Simulation summary

r2SCAN meta-GGA predicts that chromium incorporated on the lanthanum sublattice in A-La2O3 (spin-polarized, total moment 4 μB at charge state -1 and 5 μB at charge state -2, not the lowest-energy structure but a metastable one at charge state -1) (remark: one charge is never the lowest (negative U); the spin is unsure; the host also self-traps holes; such barriers missed their lab check, and real ones can be far lower) has a Marcus capture barrier (hole capture at charge -2) of 1.96 eV.

r2SCAN meta-GGA gives B on Ga's site next to Ca on Ga's site in wurtzite GaN (P63mc) (charge -1, Cs symmetry, atom: the defect's B, with 3 N as neighbours) (remark: the structure may be metastable in r2SCAN) an on-site force constant (stiffest axis, with all other atoms held) of 33.8 eV/Å², an on-site force constant (middle axis, with all other atoms held) of 24.0 eV/Å² and an on-site force constant (softest axis, with all other atoms held) of 11.2 eV/Å².

HSE06//r2SCAN+rVV10 predicts that the reaction H(g) → H(surface) on initially bare GaAs(110), after adsorbing 8.9 H per nm² (1.35 nm² cell) (remark: r2SCAN+rVV10 missed its lab check on metals) has a mean reaction energy (from zero up to this coverage) of -2.42 eV.

transition-state theory on r2SCAN+rVV10 gives the reaction GeH3Cl(g) → GeH3* + Cl* (dissociative adsorption) at neighbouring atoms of two dimers in one row (bare Si and bare Si) on otherwise H-covered Si(001)-2×1 (2.36 nm² cell) (remark: this method missed its lab check on barriers) a log10 of the rate of crossing the barrier in s⁻¹ (from the gas at 1 Torr, per free site, 400 °C) of 3.4, a log10 of the rate of crossing the barrier in s⁻¹ (from the gas at 1 Torr, per free site, 600 °C) of 3.1, a log10 of the rate of crossing the barrier in s⁻¹ (from the gas at 1 Torr, per free site, 800 °C) of 3.0, a log10 of the rate of crossing the barrier in s⁻¹ (from the gas at 1 Torr, per free site, 1000 °C) of 2.9, a log10 of the rate constant of crossing the barrier in s⁻¹ (from the adsorbed state, 400 °C) of 11.4 and a log10 of the rate constant of crossing the barrier in s⁻¹ (from the adsorbed state, 600 °C) of 11.6.

rev-vdW-DF2//r2SCAN+rVV10 gives the ligand transfer F* + AlH(CH3)2 → H* + AlF(CH3)2, which hands H to a top In atom (originally bonded to 6 F) on InF3(01-12) (1.17 nm² cell) (remark: not checked against measurements) an adsorption energy before reaction (negative if bound) of -2.31 eV, a reaction energy (from the separated reactants to the separated products) of -0.86 eV, a reaction energy (from the separated reactants to the adsorbed products, before desorption) of -2.44 eV and a desorption energy of the gaseous product of 1.58 eV.

HSE06 on r2SCAN geometries gives an O atom (bonded to 1 Ga and 2 Zn; 2.85 Å from the defect) at an O vacancy (charge 0; the missing O was bonded to 1 In, 1 Ga and 1 Zn; nearest metals Ga at 1.7 Å, Zn at 1.7 Å, In at 2.2 Å, In at 3.0 Å and Zn at 3.3 Å) in amorphous In-Ga-Zn oxide (In:Ga:Zn = 2:1:3) (remark: such values missed their lab check; a learned potential made the glass) a quadrupole coupling C_Q of ¹⁷O of -4.06 MHz.

harmonic transition-state theory on optB88-vdW//rev-vdW-DF2 gives the reaction HCOOH* → CHOH* + O* on Ir(111) precovered with 2.9 PF3 per nm² (1.03 nm² cell) (remark: the same calculation in rev-vdW-DF2 missed its lab check on clean surfaces' barriers) a log10 of the forward rate constant in s⁻¹ (200 °C) of 1.6, a log10 of the forward rate constant in s⁻¹ (300 °C) of 3.4, a log10 of the forward rate constant in s⁻¹ (400 °C) of 4.7 and a log10 of the backward rate constant in s⁻¹ (300 °C, per site at unit coverages) of 5.7.

HISS gives Ag on In's site in zinc-blende InP (F-43m) (net spin 2 μB at charge 0 and 1 μB at charge -1) a mass-weighted displacement ΔQ between the charge states (0/-1) of 2.56 amu^½ Å and a largest displacement of an atom between the charge states (0/-1) of 0.07 Å.

DFT-LDA predicts that a stack of two identically oriented WSi2N4 monolayers in the AbBcBbA BcCaCcB arrangement (compressed along the stacking direction at 2 GPa, stacking written bottom first, anions in caps) (remark: not checked against measurements) has an interlayer spacing between the facing atomic planes of 2.801 Å, an electrostatic potential step (vacuum above minus below) of 221.5 mV, an interlayer shear mode of rigid layers of 18.9 cm-1, an interlayer breathing mode of rigid layers of 34.2 cm-1 and a mean electrostatic potential at the upper layer's atoms minus the lower's of 215.6 mV.

r2SCAN meta-GGA gives the niobium-nitrogen pair (Nb(W)–N(Se)) in 2H-WSe2 (2H polytype, at the measured lattice, charge -1, Cs symmetry, local vibrational mode: the 2nd highest of 3) an isotope shift of the harmonic wavenumber (¹⁵N in place of ¹⁴N at the defect's N) of -18.3 cm-1.

HISS predicts that a near-interface V_Ga at HfO2/GaAs(110) (d = 1.1 Å from interface 2 on the GaAs side, lower GaAs (110) face contacting HfO2, 3×As + 1×O coordination) (remark: one site in one model; the defect moves or rebonds away from this site; the same calculation in HSE06 missed its lab check) has an effective correlation energy U (charge 0) of 0.33 eV.

RPBE//rev-vdW-DF2 gives the surface reaction (CH3)3CNH2_ads → (CH3)3CNH_ads + H_ads on Mo(110) with 5.3 × 10¹⁴ cm⁻² of preadsorbed I (1.12 nm² of surface per periodic cell) (remark: the layer rearranges into a higher form than its reference, and a lower one may exist; the reactant is unbound in this method, so this means little) an activation barrier from the adsorbed reactant of 1.15 eV.

DFT (PBEsol) predicts that the band of the symmetric N-C stretch of CH3 bonded to N (2 modes per cell) at the reacting site after the step O-Mo(NMe2)3* → O-MoH(NMe2)2* + MeN=CH2 (earlier: Mo(NMe2)4 binds at O-H and loses NMe2 as HNMe2) on OH-terminated α-cristobalite SiO2(101) with 4.9 single Si-OH groups per nm² (cell covering 1.6 square nanometres) (remark: not checked against measurements; the product may have lower forms; rough, from few k-points) has an infrared intensity (per cell, summed over both in-plane directions) of 74 km/mol.

PBEsol on r2SCAN+rVV10 geometries predicts that a short-circuited V(110)/wurtzite Al0.75Sc0.25N(0001)/V(110) capacitor (8 cation planes, ordered alloy with the minority cation along zigzag chains, strained bcc V electrodes (film lattice), single ferroelectric domain) (remark: the same calculation in r2SCAN+rVV10 missed its lab check; the electrode is strained by up to 5.3%; an interface reacted; includes any change in the interface's bonding) has a change in the electron barrier on polarization switching (pointing away from the electrode minus toward it) of -0.51 eV.

r2SCAN meta-GGA predicts that ruthenium incorporated on the tantalum sublattice in hexagonal tantalum nitride TaN (P-62m) (lowest-energy inequivalent site) (remark: not checked against measurements; may not be converged with the cell's size) has a solution energy (against bulk Ru and bulk Ta) of 3.31 eV.

r2SCAN with semicore states predicts that an O atom (bonded to 1 In, 1 Ga and 1 Zn at 1.80 to 2.11 Å) in amorphous mixed oxide of indium, gallium and zinc in the atomic proportions 2:3:1 (non-defective cell, melt-quench realization 8) (remark: such values missed their lab check; a learned potential made the glass) has a quadrupole coupling C_Q of ¹⁷O of 3.54 MHz.

ωB97X-D3(BJ) gives gaseous Ti(SiCl2CH3)(CH3)Cp2 a dipole moment of 5.64 D.

transition-state theory on PBEsol predicts that one Au adatom at the A step of Pd(111), the step with a square microfacet (remark: the same calculation in r2SCAN+rVV10 missed its lab check on barriers; the prefactor is assumed, and may be tenfold off) has a rate per path of descending the step by exchange (25 °C) of 1800 s⁻¹, a rate per path of descending the step by exchange (100 °C) of 110000 s⁻¹, a rate per path of descending the step by exchange (250 °C) of 1.2e+07 s⁻¹ and a rate per path of descending the step by exchange (400 °C) of 1.5e+08 s⁻¹.

rev-vdW-DF2 with spin-orbit coupling predicts that a bilayer of PtSSe (S-Pt-Se from the bottom) in AbC BcA stacking (sites lettered from the bottom, anions in capitals) (remark: not checked against measurements) has a valence band maximum relative to the vacuum above (at 0.25 of the way from Γ to K) of -5.133 eV, a share of the valence band maximum on layer 1 from the bottom of 61 %, a share of the valence band maximum on layer 2 from the bottom of 39 %, a conduction band minimum relative to the vacuum above (at 0.75 of the way from Γ to K) of -4.404 eV, a share of the conduction band minimum on layer 1 from the bottom of 14 % and a share of the conduction band minimum on layer 2 from the bottom of 86 %.

ωB97X-D3(BJ) predicts that the product complex of the gas-phase protolysis Nb((CH3)3CN)(N(CH3)2)3 + CH3OH → Nb((CH3)3CN)(N(CH3)2)2(CH3O) + HN(CH3)2 (multiplicity = 1) has a Nb-N distance (bond that the reaction breaks) of 2.42 Å, a Nb-N Mayer bond order (bond that the reaction breaks) of 0.31, a H-O distance (bond that the reaction breaks) of 2.54 Å, a H-O Mayer bond order (bond that the reaction breaks) of 0.00, a Nb-O distance (bond that the reaction forms) of 1.98 Å and a Nb-O Mayer bond order (bond that the reaction forms) of 0.79.

HSE06 ΔSCF on r2SCAN+rVV10 geometries gives a C atom (bonded to 3 H and C; one of 2 alike) of intact adsorbed acetone on clean m-HfO2(-111) (coverage 0.76 × 10¹⁴ cm⁻²) (remark: its lab check passed, but had no case like this; a bond of the surface opens) a core-level C 1s binding energy (from the vacuum level of the adsorbate-free surface, calibrated to one measured line) of 289.53 eV.

r2SCAN with semicore states predicts that an O atom (bonded to 2 In and 2 Zn at 1.91 to 2.26 Å) in amorphous InZnO_x (In/Zn = 2/1) (non-defective cell, melt-quench realization 5) (remark: such values missed their lab check; a learned potential made the glass) has a quadrupole coupling C_Q of ¹⁷O of -2.00 MHz.

r2SCAN+rVV10 gives the etch step (*Ge)SiI3 + H2O(g) → *GeH + SiI3(OH)(g) (H2O breaking the last Si-Ge back bond) on H-terminated Ge(111) (one H per surface Ge atom) (computational cell spanning 1.25 nm² in the surface plane) (remark: its k-points omit Γ, so the gap may be too wide) a calculated gap of the thin slab with its surface states (before the step) of 1.49 eV, a calculated gap of the thin slab with its surface states (at the transition state) of 0.94 eV and a calculated gap of the thin slab with its surface states (after the step, with any gaseous product gone) of 1.49 eV.

optB88-vdW//rev-vdW-DF2 gives the reaction Al(N(CH3)2)3* → Al(N(CH3)2)2* + N(CH3)2* on Al-terminated θ-CuAl2(001) precovered with 3.3 (Cp) per nm² (1.83 nm² cell) (remark: the same calculation in rev-vdW-DF2 missed its lab check on clean surfaces' barriers; the surface itself rearranges; the layer rearranges into a higher form than its reference, and a lower one may exist; the search may have missed a lower arrangement of the layer) an activation barrier from the adsorbed reactant of 1.50 eV and an energy of the transition state relative to the gas-phase reactant of 0.32 eV.

HSE06 hybrid DFT predicts that aluminum at an interstitial site in ordered Hf0.5Zr0.5O2 (P-1) (ordered phase of the alloy) (remark: a lower state may be missing; a charge may not be stable; the host's gap may be too narrow; this method missed its lab check) has a transition level above valence band (+1/0) of 5.09 eV, a transition level below conduction band (+1/0) of 0.36 eV, a transition level above valence band (0/-1) of 5.19 eV and a transition level below conduction band (0/-1) of 0.26 eV.

r2SCAN meta-GGA gives an H atom (of a hydroxyl; nearest O at 0.994 and 1.78 Å; its O has Zn at 1.98 Å (which has 4 O), Zn at 2.12 Å (4 O), Zn at 2.25 Å (3 O)) at interstitial H (charge -1; as a hydroxyl; nearest metals Zn at 2.5 Å, Zn at 2.5 Å, Zn at 2.8 Å, Zn at 2.9 Å and Ga at 3.0 Å) in amorphous GaZnO_x (Ga/Zn = 1/5) (remark: such values missed their lab check, which had only other elements; a learned potential made the glass; metals trap two of the electrons, and in HSE06 such forms are almost never as stable as charge +1; includes a lasting rearrangement of the glass) a quadrupole coupling C_Q of ²H of 0.212 MHz and a field-gradient asymmetry η of 0.02.

r2SCAN on HSE06 geometries gives As on Si's site next to Cl on C's site in 4H-SiC (P63mc) (4H polytype, charge +1, spin 1/2, on the hexagonal site of C and the hexagonal site of Si, about Cs symmetry, nucleus: C with 4 Si at 1.83 to 1.90 Å, 1.83 Å from the atom with the most spin) a net spin on the atom (in its Voronoi cell) of 0.026 electrons.

ωB97X-D3(BJ) predicts that the transition state for gas-phase ligand exchange between Ti(CH3)Cl3 and Al(C2H5)3 to give Ti(C2H5)Cl3 and Al(C2H5)2(CH3) (step 2 of the 2-step path with 2S+1 = 1) has a magnitude of the imaginary frequency of 95 cm-1 and a total Hirshfeld charge on the first reactant's atoms of -0.10 e.

r2SCAN on HSE06 geometries gives iridium incorporated on the zirconium sublattice in monoclinic ZrO2 (charge +1, spin 1, about C1 symmetry, nucleus: Zr with 7 O at 2.02 to 2.37 Å, 3.43 Å from the atom with the most spin) (remark: hardly checked against measurements for such a metal; the ground state is unsure; the isotropic part is numerically unsure by about 3 MHz; the isotropic part lacks core polarization; in a test radical the isotropic part was over 25% off the all-electron value) an isotropic ⁹¹Zr hyperfine coupling a of -4.92 MHz.

optB86b-vdW on r2SCAN geometries predicts that vacancy-mediated migration of titanium in cubic ruthenium silicide RuSi (Pm-3m) (Si-site substitutional–vacancy pair, vacancy also on the Si site) (remark: the same calculation in r2SCAN missed its lab check) has an activation energy of diffusion at a fixed vacancy concentration of 3.56 eV.

r2SCAN molecular dynamics gives one impact of a neutral 25 eV Ar atom on reconstructed clean β-Si3N4(0001) (θ = 0° from the surface normal, impact parameter b = 0.67 Å (N, depth 0.5 Å) and 1.64 Å (Si, depth 0.9 Å), T_slab = 0 K, depth = 0 at the topmost host atom, negative above) (remark: one trajectory, not a mean) a kinetic energy of the projectile (at 42 fs) of 5.51 eV, a kinetic energy of the projectile (at 55.1 fs) of 4.16 eV, a kinetic energy of the projectile (at 116.8 fs) of 0.75 eV, a kinetic energy of the projectile (at 167.3 fs) of 2.20 eV, a kinetic energy of the projectile (at 220.2 fs) of 3.44 eV and a kinetic energy of the projectile (at 253.4 fs) of 3.45 eV.

HSE06 hybrid DFT predicts that erbium incorporated on the bismuth sublattice in rhombohedral Bi2Te3 (R-3m) (remark: this method missed its lab check) has an only stable charge of 0.00 e.